Calculated properties

Calculations on Hf4GeC2P (space group P-6m2) with HSE06 (remark: doubtful: it includes the strain energy of another functional's geometry) yield a heat of formation of -1.1 eV per atom. With HSE06, we obtain for VTaSi2P2 (space group P4mm) a volume of 14 Å^3/atom. Calculations on Cs3RbPd2Te4 (space group C2) (at 4 GPa) with PBEsol yield a lowest optical phonon frequency at Γ (imaginary shown as negative) of 29.58 cm^-1. Calculations on MoTa2V (space group P4/mmm) with PBEsol yield a bulk modulus B0 of 220 GPa. Calculations on Cd5SSe3Te (space group R3m) (under an applied pressure of 8 GPa) with WC yield a volume of 26 Å^3/atom. With rev-vdW-DF2, we obtain for L10 MnPt (under uniaxial strain of +1.6% in the [001] direction, other dimensions fixed) a magnetic moment per atom of 0.0 μB per atom. With HSE06, we obtain for CrN (space group I4/mmm) a magnetic moment per atom of 0.0 μB per atom. Calculations on AlHfSc2N (space group P4/mmm) (cell parameters taken from Sc2TiAlN) with HSE06 yield a theoretical Eg of 0.0 eV. Calculations on Al2GaInSb2As2 (space group Cm) (+2.4% [010] uniaxial strain) with r2SCAN yield an elastic strain energy of 4.137 meV/atom and a uniaxial stress σ (positive in tension) of 1.995 GPa. Calculations on InS (space group Pnnm) (+1% biaxial (100) strain at constant perpendicular cell length) with PBEsol yield an elastic strain energy of 1.654 meV/atom and an average of the two in-plane principal stresses (tension taken as positive) of 1.120 GPa. With optB88-vdW, we obtain for Rh2Ge (space group P-62m) (cell parameters taken from Pd2Ge) a density of states N(E) averaged over approximately EF ± 0.2 eV of 1.161 states/eV per atom. Calculations on AgK4RbO2Te (space group P4/mmm) with r2SCAN (remark: doubtful) yield a directionally averaged hole effective mass (harmonic mean) of 2.182 m_0. With MACE-MPA-0 (machine-learned potential), we obtain for Sr2SiO4 (space group P2_1/m) a G_Hill of 21.49 GPa, an aggregate Young's modulus Y (VRH) of 57.42 GPa, a νH of 0.336, a longitudinal sound speed in the polycrystalline material of 4.611 km/s, a transverse sound velocity vt of the polycrystalline aggregate of 2.292 km/s and a θD from the mean sound velocity of 307.1 K. With MS-PBEl, we obtain for CdRh2Pt (space group Cmmm) a density of states N(E) averaged over approximately EF ± 0.2 eV of 0.971 states/eV per atom and an average Fermi velocity of 4.168 10⁵ m/s. With PBEsol, we obtain for Ag2CaSnCl6 (space group R3) a heat of formation of -1.2 eV per atom. With PBEsol, we obtain for AlGa3N3P (space group P3m1) a heat of formation of -0.5 eV per atom.